| compound | symmetry | system | theory | hole mass (harmonic mean over directions) [m_e] |
|---|---|---|---|---|
| BBe2H2KO3 | R32 | constrained to the KBe2BO3F2 lattice | PBEsol | 1.988 |
| C13H10N4S5 | C2 | - | rVV10 | 1.073 |